First-principles data

Task: estimate the HSE06 with spin-orbit coupling where it matters, at 300 K result for orthorhombic ZnSnN2 (space group Pna21).
Answer: m*_DOS,e (HSE06) 0.12 m_e

Q: What does HSE06 with spin-orbit coupling where it matters, at 300 K give for triclinic Cu2ZnGeTeS3 (space group P1, #1) (carriers: electrons)?
A: The m*_DOS,e (HSE06) is 0.33 m_e.

Task: estimate the HSE06 with spin-orbit coupling where it matters, at 300 K result for monoclinic SiSe (space group C2/m, #12).
Answer: m*_DOS,e (HSE06) 0.45 m_e

Task: estimate the HSE06 with spin-orbit coupling where it matters, at 300 K result for tetragonal KTlCl4 (space group I41/a, #88).
Answer: m*_DOS,e (HSE06) 0.66 m_e

Task: estimate the HSE06 with spin-orbit coupling where it matters, at 300 K result for orthorhombic ZnGeN2.
Answer: m*_DOS,e (HSE06) 0.22 m_e

Q: What does HSE06 with spin-orbit coupling where it matters, at 300 K give for Ca4ZnO5 (space group C2/m) (carriers: both)?
A: The m*_DOS,e (HSE06) is 0.42 m_e and the hole density-of-states effective mass (HSE06) is 6.05 m_e.

Task: estimate the HSE06 with spin-orbit coupling where it matters, at 300 K result for rhombohedral LuBiO3 (space group R3c, #161).
Answer: m*_DOS,e (HSE06) 1.71 m_e

Q: What does HSE06 with spin-orbit coupling where it matters, at 300 K give for orthorhombic MgGeN2 (space group Pna21, #33)?
A: The m*_DOS,e (HSE06) is 0.26 m_e.